Computed values

With r2SCAN, we obtain for Hf4ON4 in I4/m (wavelength: 633, thickness: 10) a least plasma energy over polarisations of 3.73 eV, a ratio of the second-greatest to the greatest of the three principal plasma energies of 0.54, a width of the clear window above the lowest plasmon of 0.12 eV, a reflectance at 633 nm of 60 %, a plasmonic quality −ε1/ε2 at 633 nm of 0.36 and a lightness L* of 76. With PBEsol, we obtain for SrPd2Ga2 in I4/mmm, No. 139 (wavelength: 633, thickness: 10) a least plasma energy over polarisations of 5.46 eV, a ratio of the second-greatest to the greatest of the three principal plasma energies of 1, a reflectance at 633 nm of 74 %, a plasmonic quality −ε1/ε2 at 633 nm of 1.42, a lightness L* of 84 and a redness a* of 2. With PBEsol, we obtain for Mg2Hg2Al in P3, No. 143 (wavelength: 350, thickness: 10) a least plasma energy over polarisations of 5.94 eV, a ratio of the second-greatest to the greatest of the three principal plasma energies of 0.91 and a width of the hyperbolic range of photon energy of 0.00 eV. Calculations on PtCu2Bi in F-43m, No. 216 (wavelength: 633, thickness: 10) with PBEsol yield a least plasma energy over polarisations of 5.30 eV, a reflectance at 633 nm of 68 %, a plasmonic quality −ε1/ε2 at 633 nm of 0.35, a lightness L* of 85, a redness a* of 2 and a yellowness b* of 4. Calculations on iridium trioxide in Cmcm, No. 63 with r2SCAN yield a least plasma energy over polarisations of 0.60 eV, a share of sunlight that a flat surface absorbs of 51 %, a plasmonic quality −ε1/ε2 at 633 nm of 0.00, a reflectance at 633 nm of 42 % and a transmittance of daylight through a film 10 nm thick of 44 %. With r2SCAN+rVV10, we obtain for Cu2PdSn in F-43m, No. 216 a least plasma energy over polarisations of 8.18 eV, a share of sunlight that a flat surface absorbs of 26 % and a plasmonic quality −ε1/ε2 at 800 nm of 7.37. Calculations on Pt3Ga2Al3Si in Imm2, No. 44 (wavelength: 532, thickness: 10) with PBEsol yield a least plasma energy over polarisations of 6.25 eV, a reflectance at 532 nm of 57 %, a plasmonic quality −ε1/ε2 at 532 nm of 0.93, a lightness L* of 83, a redness a* of 5 and a yellowness b* of 33. With PBEsol, we obtain for Nb2CuC MAX phase (wavelength: 800, thickness: 10) a least plasma energy over polarisations of 3.81 eV, a ratio of the second-greatest to the greatest of the three principal plasma energies of 0.77, a reflectance at 800 nm of 54 %, a plasmonic quality −ε1/ε2 at 800 nm of 0.00, a lightness L* of 75 and a redness a* of 7. Calculations on K3TiPt2 in P-3m1 (wavelength: 633, thickness: 10) with PBEsol yield a least plasma energy over polarisations of 2.20 eV, a ratio of the second-greatest to the greatest of the three principal plasma energies of 1, a reflectance at 633 nm of 46 %, a plasmonic quality −ε1/ε2 at 633 nm of 0.34, a lightness L* of 68 and a redness a* of 1. With r2SCAN+rVV10, we obtain for Li2ZnGa in F-43m a least plasma energy over polarisations of 7.43 eV, a share of sunlight that a flat surface absorbs of 26 %, a plasmonic quality −ε1/ε2 at 555 nm of 1.26, a reflectance at 555 nm of 53 %, a transmittance of daylight through a film 10 nm thick of 83 % and a contrast of the reflectance between polarisations at 555 nm of 0 points. With r2SCAN, we obtain for LiMg4Au5Ge5 in I-4, No. 82 a least plasma energy over polarisations of 5.98 eV, a share of sunlight that a flat surface absorbs of 32 %, a plasmonic quality −ε1/ε2 at 633 nm of 1.82, a reflectance at 633 nm of 76 %, a transmittance of daylight through a film 10 nm thick of 63 % and a contrast of the reflectance between polarisations at 633 nm of 1 points. With PBE, we obtain for LiSrBiTe in I4/mmm (wavelength: 633, thickness: 10) a least plasma energy over polarisations of 0.17 eV, a width of the clear window above the lowest plasmon of 0.00 eV, a reflectance at 633 nm of 37 %, a plasmonic quality −ε1/ε2 at 633 nm of 0.00, a lightness L* of 53 and a redness a* of 16.